Calculated properties

formula  space group  case  theory  remark  result
monoclinic Ga₂O₃  -  Mg(Ga)–Gaᵢ, charge 0, on the Ga site with 6 O at 1.94 to 2.08 Å, atom: Mg with 6 O at 1.90 to 2.24 Å and 1 Ga at 2.56 Å, part of the defect  HSE06 ΔSCF on r2SCAN geometries  such values missed their lab check, which had only other elements; the frozen core may make Mg's shifts 10 to 20% too large  Mg 2p core-level shift with respect to Mg_Ga in the -1 charge state 1.11 eV
4H-SiC(0001):H, one H per outermost Si atom  -  one impact of a neutral 25 eV Ar atom, incidence normal to the surface, impact site 0.1 Å from the uppermost Si atom, passing 0.10 Å from H sitting 1.5 Å above the top and 0.10 Å from Si sitting at the top, target at 0 K  r2SCAN molecular dynamics  one trajectory, not a mean  maximum recoil energy Er,max of H slab atoms 6.39 eV
gas-phase oxidative addition CuCp + SiH2Cl2 → Cu(SiH2Cl)CpCl  -  -  PBE0-D3(BJ)//ωB97X-D3(BJ)  the same calculation in ωB97M-V missed its lab check on transition metals' reaction enthalpies; a species has a lower, rearranged form; the bond is only partly broken in the product  ΔrH(298 K) -56.6 kJ/mol
reaction AlH3(N(CH3)3)* → AlH2(N(CH3)3)* + H* on Al-terminated RuAl(100) precovered with 1.9 chd per nm²  -  1.61 nm² cell, chd: 1,3-cyclohexadiene  rev-vdW-DF2  this method missed its lab check on clean surfaces' barriers; the clean surface's cell may differ in width  change in apparent activation energy relative to the clean surface, both measured from the gas phase -0.31 eV
TiI₄ + Ga(CH₃)₃ → Ti(CH₃)I₃ + Ga(CH₃)₂I ligand-exchange transition state in the gas phase  -  step 2 of the 2-step singlet mechanism  ωB97X-D3(BJ)  -  unsigned imaginary frequency νi 52 1/cm; total Hirshfeld charge of the reactant 1 fragment -0.15 e
α-quartz SiO2(10-10) with 7.6 vicinal silanols per nm²  -  etch step (*O)Si(OH)3 + H2O(g) → *OH + Si(OH)4(g) (H2O breaking the last Si-O back bond, with a neighbouring group of the surface as the proton's relay; once the site has reacted with 2 H2O), 1.31 nm² cell  r2SCAN+rVV10  not checked against measurements  ΔE_ads prior to reaction (< 0 when bound) -0.82 eV; reaction energy from separated reactants to separated products 0.84 eV; energy of reaction for the most favourable site examined, with reactants and products at infinite separation 0.78 eV; reaction energy before product desorption (relative to isolated reactants) -0.32 eV; desorption energy of the gas-phase product 1.16 eV
interstitial H near the interface of GeO2 on Ge(111)  -  1.2 Å into the amorphous GeO2 from interface 1, bonded to 1 O at charge +1, bonded to 1 O at charge -1  HSE06 hybrid DFT  one site in one model; the H stays a proton, with its electrons on the stack's own atoms; this method missed its lab check  U_eff (q = 0) -0.23 eV
cleavage of CHC* into C2* and H* on CsCl-structured RuSi(110) with Ru/Si termination and 14.4 preadsorbed Si per nm²  -  periodic surface cell of 0.97 square nanometres  harmonic transition-state theory on rev-vdW-DF2  this method missed its lab check on clean surfaces' barriers; an adsorbed state may be short-lived; the barrier may be too high, as the path starts above the reactants' lowest state; the surface itself rearranges  lg(k_fwd/s⁻¹) at 200 °C -6.2; lg(k_fwd/s⁻¹) at 300 °C -2.7; lg(k_fwd/s⁻¹) at 400 °C -0.2
ZrC (zirconium carbide)  Fm3̄m, cubic  vacancy-mediated osmium diffusion, occupying the Zr lattice site, associated with a missing Zr atom  RPBE on r2SCAN geometries  not checked against measurements  impurity–vacancy binding energy (positive if attractive) 2.10 eV
a bilayer of WSiGeN4 (N-Si-N-W-N-Ge-N from the bottom) on MoSi2N4 midway between AbBcBbA BaAcAaB and AbBcBbA CbBaBbC stacking  -  sites lettered from the bottom, anions in capitals, strained to a common lattice  DFT-LDA  not checked against measurements  relative stacking energy, referenced to AbBcBbA BaAcAaB 36.11 meV per unit cell; vdW gap d_vdW (atomic plane to atomic plane) 3.112 angstrom; electrostatic potential difference (vacuum above minus vacuum below) -542.3 mV
Pca2₁ HfO₂ with 12.5% Gd on cation sites, compensated by vacancies on 3.12% of O sites  -  uniform switching through the tetragonal structure, (111) film, ε_biax = 0%, one quasirandom Hf₂₈Gd₄O₆₂ cell  DFT (PBEsol)  the same calculation in r2SCAN+rVV10 missed its lab check; the tetragonal structure is distorted; real films switch at far lower fields  Ec,int from the path's maximum slope, forward direction 14.1 MV/cm; ideal coercive field from the steepest point of the switching energy profile, backward 7.9 MV/cm
bare α-Al2O3(1-102)  -  ordered monolayer of the amine C10H6F17N (R-NH2 → RNH2*, R = 1H,1H,2H,2H-perfluorodecyl)  BEEF-vdW on rev-vdW-DF2 geometries  not checked against measurements; a small difference, which magnifies errors  energy change per molecule added on taking the packing density from 2.05 to 2.74 per nm² (negative if energy is released) -2.3 eV; energy change per molecule added on taking the packing density from 2.74 to 3.08 per nm² (negative if energy is released) -2.3 eV
InGaZnO₄ with an amorphous structure  -  O atom (bonded to 2 In, 1 Ga and 1 Zn; 3.24 Å from the defect) at an O vacancy holding one H (charge -1; as H on metal; the missing O was bonded to 2 Ga and 1 Zn; nearest metals Ga at 1.4 Å, Zn at 1.9 Å, Ga at 2.3 Å, Ga at 3.0 Å and Zn at 3.4 Å)  HSE06 on r2SCAN geometries  such values missed their lab check; a learned potential made the glass; it may ionize in a larger cell; metals trap two of the electrons, and in HSE06 such forms are almost never as stable as charge +1  ¹⁷O quadrupolar coupling constant C_Q 2.02 MHz
h-BN  -  V(N), overall spin moment 1 μB when the defect charge is 0, 0 μB when it is -1  DD-r2SCAN  such values missed their lab check  lattice relaxation energy in charge state 0, starting from the relaxed structure of charge state -1 0.89 eV; electron–phonon coupling strength (Huang–Rhys factor) in charge state 0, from the geometry of charge state -1 19; effective phonon energy ħΩ in charge state 0, along the 0/-1 configuration coordinate 42 meV; lattice relaxation energy in charge state -1, starting from the relaxed structure of charge state 0 0.69 eV; electron–phonon coupling strength (Huang–Rhys factor) in charge state -1, from the geometry of charge state 0 15; effective phonon energy ħΩ in charge state -1, along the 0/-1 configuration coordinate 39 meV
P63mc ZnO containing 2.6×10²¹ cm⁻³ of Mo_Zn substitutional defects (6.25% of Zn sites)  -  periodic array of neutral dopants, undoped r2SCAN lattice, site symmetry m, no SOC  LAK on r2SCAN geometries  the same calculation in HSE06 missed its lab check; another form is close in energy, and other methods may prefer it  computed Eg(charged) − Eg(neutral) for the undoped host with as many extra electrons in jellium -0.026 eV; blue shift of the absorption edge of the undoped host at the same electron concentration in jellium 1.948 eV; electron optical effective mass (undoped host, same electron concentration, jellium background) 0.579 m0; unscreened plasma frequency of the undoped host with the same number of electrons in a jellium background 2.51 eV
amorphous GaZnO_x (Ga/Zn = 1/5)  -  Zn atom (bonded to 4 O; 3.82 Å from the defect) at an O vacancy holding one H (charge -1; as H on metal; the missing O was bonded to 4 Zn; nearest metals Zn at 1.6 Å, Zn at 1.8 Å, Zn at 1.8 Å, Zn at 2.5 Å and Zn at 3.4 Å)  LAK on r2SCAN geometries  such values missed their lab check; a learned potential made the glass; metals trap two of the electrons, and in HSE06 such forms are almost never as stable as charge +1  ⁶⁷Zn NMR quadrupolar coupling parameter C_Q -14.7 MHz
monoclinic HfO₂  P2₁/c, monoclinic  Sn(Hf)–Sr(Hf), charge -1, spin 1/2, about C1 symmetry, nucleus: Hf with 7 O at 2.04 to 2.21 Å, 2.17 Å from the atom with the most spin  HSE06 hybrid DFT  this charge is never the stable one  N↑ − N↓ in the atom's Voronoi cell -0.006 electrons; spin-up minus spin-down p occupation in the atom's PAW sphere -0.001 electrons; d contribution to the site's PAW-sphere spin magnetisation -0.005 electrons
the gas-phase oxidative addition Rh(CH2CHCH2)(CO)2 + PH3 → RhH(CH2CHCH2)(PH2)(CO)2  -  -  PBE0-D3(BJ)//ωB97X-D3(BJ)  the same calculation in ωB97M-V missed its lab check on transition metals' reaction enthalpies; a species has a lower, rearranged form  ΔrH(298 K) 17.6 kJ/mol
monoclinic (P21/c) HfO2 with Sr on 3.12% of the cation sites and Mo on 3.12% of the cation sites  -  stress-free, one quasi-random Hf30SrMoO64 cell  r2SCAN+rVV10  not checked against measurements  energy relative to the polar o-phase (Pca2_1) -34.0 meV per formula unit
2H-Se₂W  -  N(Se)–Nb(W), 2H polytype, at the measured lattice, charge -1, Cs symmetry, local vibrational mode: the 2nd highest of 3  r2SCAN meta-GGA  -  kinetic energy distribution (KED) fraction for the N atom in the defect 0.96; inclination to the c axis of the motion of the nitrogen atom in the defect 79 deg
lone W adatom at a square-microfaceted A step on Re(0001)  -  -  transition-state theory on RPBE with r2SCAN+rVV10's prefactor  the same calculation in r2SCAN+rVV10 missed its lab check on barriers; the prefactor is assumed, and may be tenfold off  rate constant k(25 °C) per path for descent of the step by the exchange mechanism 0.39 s⁻¹; rate constant k(100 °C) per path for descent of the step by the exchange mechanism 150 s⁻¹; rate constant k(250 °C) per path for descent of the step by the exchange mechanism 130000 s⁻¹; rate constant k(400 °C) per path for descent of the step by the exchange mechanism 5.4e+06 s⁻¹
the reaction Rh(acac)3* → Rh(acac)2* + acac* on Rh(100)  -  acac: acetylacetonate  rev-vdW-DF2  DFT didn't follow the whole path  transition-state Rh–O bond length for the bond being broken 2.06 angstrom; magnitude of the imaginary frequency at the transition state in the rigid-slab approximation 83 1/cm; net adsorbate charge at the transition state from Bader analysis -0.77 e; zero-point energy correction to the forward activation energy -0.06 eV
the reaction CH* → C* + H* on Al/Co-terminated CoAl(110)  -  -  harmonic transition-state theory on rev-vdW-DF2  this method missed its lab check on barriers  lg(k_rev/s⁻¹) at 300 °C, site-normalised, unit coverages 4.0
insertion InF₃(g) + SiF₂(g) → In(SiF₃)F₂(g)  -  -  ωB97M-V//ωB97X-D3(BJ)  -  ΔrH(298 K) -268.2 kJ/mol; reaction Gibbs free energy (T = 100 °C, p = 1 bar) -208.5 kJ/mol; reaction Gibbs free energy (T = 200 °C, p = 1 bar) -191.8 kJ/mol; reaction Gibbs free energy (T = 300 °C, p = 1 bar) -175.1 kJ/mol; reaction Gibbs free energy (T = 400 °C, p = 1 bar) -158.5 kJ/mol
Si-O hydrolysis of Si(OH)₃-OAl(OH)₂(H₂O)(aq) by H2O (Al silicate cluster)  -  associative route in pure H₂O, 3 explicit waters in addition to the reactants  ωB97M-V/SMD//B3LYP-D4  this method missed its lab check; includes the metal's uptake of water; the metal may hold too few waters; forms with a further bridge, which can be much lower, were left out  electronic energy of TS2 (H transfer) relative to the separated reactants -7.5 kJ/mol
amorphous InZnO_x (In/Zn = 5/1)  -  O atom (neighbours Zn at 1.97 Å (which has 4 O), In at 2.10 Å (5 O), Zn at 2.10 Å (4 O), In at 2.33 Å (6 O); 1.61 Å from the defect) at an O vacancy (charge +2; the missing O was bonded to 1 In and 2 Zn; nearest metals Zn at 2.0 Å, Zn at 2.1 Å, In at 2.3 Å, Zn at 3.2 Å and In at 3.6 Å)  r2SCAN meta-GGA  such values missed their lab check; a learned potential made the glass; the sign means little, as η is near 1  ¹⁷O quadrupolar coupling constant C_Q -2.51 MHz; quadrupolar asymmetry 0.98
chlorine substituting for oxygen in amorphous indium zinc oxide with In:Zn = 1:1  -  averaged across sites  HSE06 hybrid DFT  a learned potential made the glass; not checked against measurements; a lower hop is often missed; one hop doesn't show how mobile it is  minimum Cl jump barrier, charge state +1 2.09 eV
polar orthorhombic (Pca21) Hf0.5Zr0.5O2 with Sc on 12.5% of the cation sites and compensating vacancies on 3.12% of the O sites  -  (111) film at +2% biaxial strain, one quasi-random Hf14Zr14Sc4O62 cell, uniform polarization reversal with the polar and spacer layers swapping roles  r2SCAN+rVV10  the polar phase is strongly distorted  mean anion shift relative to the cation sublattice 0.390 angstrom; effective charge per anion over the polarization reversal path -1.95 e
non-crystalline In–Ga–Zn oxide with [In]:[Ga]:[Zn] = 1:4:1  -  O atom (neighbours Ga at 1.89 Å (which has 4 O), Ga at 2.00 Å (5 O), Ga at 2.01 Å (4 O), In at 2.43 Å (6 O); 2.69 Å from the defect) at an O vacancy holding one H (charge 0; as H on metal; the missing O was bonded to 2 Ga; nearest metals Ga at 1.7 Å, Ga at 2.1 Å, Ga at 2.7 Å, Zn at 2.8 Å and Zn at 3.1 Å)  r2SCAN meta-GGA  a learned potential made the glass; it may ionize in a larger cell; this form is never the stable one in HSE06  local s spin magnetization inside the PAW sphere 0.009 electrons; on-site p spin magnetisation within the PAW radius 0.036 electrons
GaN with SiO₂ films on its polar faces  -  N dangling bond (backed by three Ga) with O in place of the N (charge 0; 1.1 Å into the GaN from the interface at the N face (000-1) of GaN; nearest its centre are O at 0.0 Å, Ga at 1.9 Å and Ga at 1.9 Å) in a stack  PBEsol on HSE06 geometries  atoms' shifts narrowly missed their lab check; one small model of the interface  mean initial-state N 1s core-level shift (CLS) in binding energy due to the defect for 4 atoms at 3.2 Å from its centre 0.07 eV; defect-induced O 1s BE shift in the initial-state approximation (one atom, 3.2 Å from the defect center) -0.10 eV
pristine Ru(0001) slab  -  band of the symmetric Ru-O stretch of OH bonded to three Ru (one mode per cell) at the reacting site after the step H2O → OH* + H* (H2O dissociates at a bond to H), slab model with a cell area of 1.0 nm²  rev-vdW-DF2  the product may have lower forms  mean length of the bonds involved in the stretch 2.177 angstrom
isolated W atom adsorbed at the B-type ledge of Cu(111) (triangular microfacet geometry)  -  -  transition-state theory on RPBE with r2SCAN+rVV10's prefactor  the same calculation in r2SCAN+rVV10 missed its lab check on barriers; the adatom is metastable, as it's lower once it enters or rearranges the surface; functionals disagree on its spin; the prefactor is assumed, and may be tenfold off; only a scale, as the barrier is under 3 kT  rate constant k(25 °C) per path for descent of the step by the exchange mechanism 9.7e+11 s⁻¹; rate constant k(100 °C) per path for descent of the step by the exchange mechanism 9.7e+11 s⁻¹; rate constant k(250 °C) per path for descent of the step by the exchange mechanism 9.8e+11 s⁻¹; rate constant k(400 °C) per path for descent of the step by the exchange mechanism 9.9e+11 s⁻¹